Simulation summary

## tetragonal zircon BiVO4 (I41/amd)
r²SCAN results
DOS effective mass of electrons m_de: 6.38 m0
smallest principal value of the conduction-band effective mass tensor: 0.56 m0
heaviest principal electron mass: 5.88 m0
interband spacing to the next-higher band at the electron band edge: 0.81 eV
DOS effective mass m_d* for holes: 1.68 m0
hole effective mass in the lightest direction: 0.42 m0

## MgZnO2 (Pmc21)
r²SCAN results
DOS effective mass of electrons m_de: 0.304 m0
smallest principal value of the conduction-band effective mass tensor: 0.30 m0
heaviest principal electron mass: 0.32 m0
interband spacing to the next-higher band at the electron band edge: 4.09 eV
DOS effective mass m_d* for holes: 5.935 m0
hole effective mass in the lightest direction: 1.287 m0

## orthorhombic indium monosulfide (Pnnm)
r²SCAN results
DOS effective mass of electrons m_de: 0.48 m0
r2SCAN electron effective mass m_n* (minimum over directions): 0.16 m0
heaviest principal electron mass: 0.44 m0
interband spacing to the next-higher band at the electron band edge: 1.02 eV
DOS effective mass m_d* for holes: 0.67 m0
hole effective mass in the lightest direction: 0.29 m0
experiment: electron mass 0.4 m_e (orthorhombic)

## TlZnS2 (P-3m1)
r2SCAN+rVV10 results
DOS effective mass of electrons m_de: 0.70 m0
smallest principal value of the conduction-band effective mass tensor: 0.30 m0
heaviest principal electron mass: 0.37 m0
interband spacing to the next-higher band at the electron band edge: 1.05 eV
DOS effective mass m_d* for holes: 1.97 m0
hole effective mass in the lightest direction: 0.25 m0

## CsTlBi2S4 (P2/m)
r²SCAN results
DOS effective mass of electrons m_de: 0.34 m0
smallest principal value of the conduction-band effective mass tensor: 0.21 m0
heaviest principal electron mass: 0.51 m0
interband spacing to the next-higher band at the electron band edge: 0.69 eV
DOS effective mass m_d* for holes: 0.56 m0
hole effective mass in the lightest direction: 0.49 m0

## Hg2SbBr (Pmma)
r2SCAN+D4 results
DOS effective mass of electrons m_de: 0.14 m0
minimum energy separation to the next conduction band for states near the CBM: 0.87 eV
smallest principal value of the conduction-band effective mass tensor: 0.04 m0
heaviest principal electron mass: 0.41 m0
interband spacing to the next-higher band at the electron band edge: 1.02 eV
DOS effective mass m_d* for holes: 1.78 m0

## Ca2CdWO6 (P2_1/c)
r²SCAN results
DOS effective mass of electrons m_de: 1.17 m0
smallest principal value of the conduction-band effective mass tensor: 0.92 m0
heaviest principal electron mass: 2.34 m0
interband spacing to the next-higher band at the electron band edge: 0.40 eV
DOS effective mass m_d* for holes: 11.85 m0
hole effective mass in the lightest direction: 3.34 m0

## Tl2HfSe3 (P2_1/m)
r2SCAN+rVV10 results
DOS effective mass of electrons m_de: 1.91 m0
smallest principal value of the conduction-band effective mass tensor: 0.31 m0
heaviest principal electron mass: 9.01 m0
interband spacing to the next-higher band at the electron band edge: 0.33 eV
DOS effective mass m_d* for holes: 0.47 m0
hole effective mass in the lightest direction: 0.14 m0

## Ca2GeAsCl5 (P3m1)
r2SCAN+rVV10 results
DOS effective mass of electrons m_de: 0.36 m0
smallest principal value of the conduction-band effective mass tensor: 0.10 m0
interband spacing to the next-higher band at the electron band edge: 2.83 eV
DOS effective mass m_d* for holes: 1.53 m0
hole effective mass in the lightest direction: 0.42 m0
VB1–VB2 splitting at the VBM: 0.00 eV

## HgReO4 (P21/c)
r2SCAN+rVV10 results
DOS effective mass of electrons m_de: 4.71 m0
smallest principal value of the conduction-band effective mass tensor: 1.47 m0
interband spacing to the next-higher band at the electron band edge: 0.00 eV
DOS effective mass m_d* for holes: 5.97 m0
hole effective mass in the lightest direction: 1.56 m0
hole effective mass in the heaviest direction: 29.38 m0

## Lu3InO6 (R-3)
r²SCAN results
DOS effective mass of electrons m_de: 0.40 m0
smallest principal value of the conduction-band effective mass tensor: 0.40 m0
heaviest principal electron mass: 0.43 m0
interband spacing to the next-higher band at the electron band edge: 1.83 eV
DOS effective mass m_d* for holes: 9.57 m0
hole effective mass in the lightest direction: 3.31 m0

## ordered InI0.5Cl0.5 (R-3m)
r2SCAN+rVV10 results
DOS effective mass of electrons m_de: 0.32 m0
smallest principal value of the conduction-band effective mass tensor: 0.31 m0
heaviest principal electron mass: 0.35 m0
interband spacing to the next-higher band at the electron band edge: 0.96 eV
DOS effective mass m_d* for holes: 0.66 m0
hole effective mass in the lightest direction: 0.27 m0

## GaSiS (R-3m)
r2SCAN+rVV10 results
DOS effective mass of electrons m_de: 0.21 m0
smallest principal value of the conduction-band effective mass tensor: 0.21 m0
heaviest principal electron mass: 0.25 m0
interband spacing to the next-higher band at the electron band edge: 0.97 eV
DOS effective mass m_d* for holes: 1.17 m0
hole effective mass in the lightest direction: 0.27 m0

## bismuth metasilicate (Bi2SiO5) (Cmc2_1)
r²SCAN results
DOS effective mass of electrons m_de: 0.68 m0
smallest principal value of the conduction-band effective mass tensor: 0.37 m0
heaviest principal electron mass: 3.24 m0
interband spacing to the next-higher band at the electron band edge: 1.08 eV
DOS effective mass m_d* for holes: 2.11 m0
hole effective mass in the lightest direction: 0.74 m0

## CaLu2H4O2 (Imm2)
r²SCAN results
DOS effective mass of electrons m_de: 2.94 m0
smallest principal value of the conduction-band effective mass tensor: 0.63 m0
heaviest principal electron mass: 4.51 m0
interband spacing to the next-higher band at the electron band edge: 2.16 eV
DOS effective mass m_d* for holes: 0.74 m0
hole effective mass in the lightest direction: 0.63 m0

## Sr3SnS4 (Fmm2)
r²SCAN results
DOS effective mass of electrons m_de: 0.96 m0
smallest principal value of the conduction-band effective mass tensor: 0.23 m0
heaviest principal electron mass: 3.71 m0
interband spacing to the next-higher band at the electron band edge: 0.34 eV
DOS effective mass m_d* for holes: 0.75 m0
hole effective mass in the lightest direction: 0.22 m0